Compound; Symmetry; Case; Method; Volume [Å^3/atom]
HgZn4Te5; I-4m2, tetragonal; external pressure of 6 GPa; PBEsol; 26.4